First-principles data

r2SCAN meta-GGA run on Hf2SiAsTe2, neutral antisite Hf on the Te sublattice in a sheet, relative to the pure elements, supercell of 54 atoms finished: formation enthalpy = 5.04 eV
DFT-LDA run on La4Ni3Pb4 (space group R3, #146), neutral antisite Ni on the Pb sublattice (7-fold site), relative to the pure elements, supercell of 33 atoms (remark: doubtful: it includes the strain energy of another functional's geometry) finished: formation enthalpy = 0.13 eV
MACE-MPA-0+D3(BJ) (machine-learned potential) run on TiSiC2 (space group P-4m2, #115), neutral Li interstitial defect, relative to the pure elements, supercell of 32 atoms finished: formation enthalpy = -0.88 eV
MS1 run on Sc4GaC2Sb (space group P-6m2, #187), neutral C vacancy, relative to the pure elements, supercell of 32 atoms (remark: doubtful: it includes the strain energy of another functional's geometry) finished: formation enthalpy = 1.56 eV
PET-OMat-S (machine-learned potential) run on ScPt7 (space group Fm-3m, #225), neutral antisite Sc on the Pt sublattice (next to 12 Pt), in the scandium-rich limit, using a cell of 32 atoms finished: formation enthalpy = -4.67 eV
optPBE-vdW run on ordered Ga0.25Al0.75P0.5As0.5 (space group R3m, #160), neutral P vacancy (next to 3 Al and 1 Ga), relative to the pure elements, supercell of 32 atoms (remark: doubtful: it includes the strain energy of another functional's geometry) finished: formation enthalpy = 3.80 eV
rev-vdW-DF2 run on zirconium ruthenium phosphide (ZrRuP) (space group P31m, #157), neutral Zr vacancy, relative to the pure elements, supercell of 27 atoms (remark: doubtful: it includes the strain energy of another functional's geometry) finished: formation enthalpy = 3.12 eV
MS1 run on Pd7In3 (space group C2/m, #12), neutral Pd vacancy (site 1 of 4), in the palladium-rich limit, using a cell of 30 atoms (remark: doubtful: it includes the strain energy of another functional's geometry) finished: formation enthalpy = 1.32 eV
DFT-LDA run on ordered InAs0.5Sb0.5 (space group Pmc2_1, #26), neutral Sb vacancy, relative to the pure elements, supercell of 32 atoms (remark: doubtful: it includes the strain energy of another functional's geometry) finished: formation enthalpy = 2.47 eV
HSE06 hybrid DFT run on Ru4Ir (space group R-3m, #166), neutral N interstitial defect, in the ruthenium-rich limit, using a cell of 35 atoms (remark: doubtful: it includes the strain energy of another functional's geometry) finished: formation enthalpy = 0.17 eV
r2SCAN meta-GGA run on Pt2PdF9 (space group P321, #150), neutral Pt vacancy, relative to the pure elements, supercell of 36 atoms (remark: doubtful: a missing or small moment may come from starting with too little spin, or none) finished: formation enthalpy = 1.47 eV
r²SCAN+SOC run on La2Cr2C3 (space group C2/m, #12), neutral H interstitial defect, relative to the pure elements, supercell of 28 atoms (remark: doubtful: it includes the strain energy of another functional's geometry) finished: formation enthalpy = -0.53 eV
r2SCAN meta-GGA run on BaLa4 (space group I4/mmm, #139), neutral Ba self-interstitial, in the lanthanum-rich limit, using a cell of 25 atoms finished: formation enthalpy = 0.98 eV
PET-OMat-S (machine-learned potential) run on In3Ga3AsSb5 (space group Cm, #8), neutral antisite In on the Ga sublattice (next to 4 Sb), relative to the pure elements, supercell of 36 atoms finished: formation enthalpy = -0.01 eV
r2SCAN meta-GGA run on fluorite cerium(IV) oxide, neutral Ce self-interstitial, in the oxygen-rich limit, using a cell of 24 atoms finished: formation enthalpy = 13.23 eV
MACE-MPA-0 (machine-learned potential) run on TaSn4Se10 (space group P-3m1), neutral Se vacancy (site 5 of 5), 45-atom cell, from the pure elements (remark: doubtful: it includes the strain energy of another functional's geometry) finished: formation enthalpy = 0.72 eV
r2SCAN meta-GGA run on CsHgAlF6 (space group P312, #149), neutral F self-interstitial, relative to the pure elements, supercell of 27 atoms finished: formation enthalpy = 0.23 eV
WC run on ZrNi5Si (space group P4/mmm, #123), neutral antisite Ni on the Si sublattice, relative to the pure elements, supercell of 28 atoms (remark: doubtful: it includes the strain energy of another functional's geometry) finished: formation enthalpy = 2.61 eV
HSE06 hybrid DFT run on Hf3PtS8, neutral Hf vacancy (site 1 of 2) in a sheet, 36-atom cell, from the pure elements finished: formation enthalpy = 7.96 eV
HSE06 hybrid DFT run on Ru15Rh (space group Amm2, #38), neutral antisite Rh on the Ru sublattice (site 11 of 11), in the ruthenium-rich limit, using a cell of 48 atoms (remark: doubtful: it includes the strain energy of another functional's geometry) finished: formation enthalpy = -0.06 eV
HSE06 hybrid DFT run on Sr3VSi2O8 (space group P-3m1, #164), neutral antisite vanadium on the Si sublattice, relative to the pure elements, supercell of 42 atoms (remark: doubtful: it includes the strain energy of another functional's geometry) finished: formation enthalpy = 1.86 eV
GAM run on ordered In0.5Ga0.5As0.5Sb0.5 (space group Cm, #8), neutral antisite In on the Ga sublattice (site 1 of 3), relative to the pure elements, supercell of 36 atoms (remark: doubtful: it includes the strain energy of another functional's geometry) finished: formation enthalpy = 0.63 eV
GGA-PBEsol run on Pt9AlSn2 (space group P4/mmm, #123), neutral Pt vacancy (site 3 of 4), relative to the pure elements, supercell of 24 atoms finished: formation enthalpy = 1.19 eV
PET-OMat-S (machine-learned potential) run on TaMnCo2 (space group Fm-3m, #225), neutral Co vacancy, relative to the pure elements, supercell of 32 atoms finished: formation enthalpy = 1.56 eV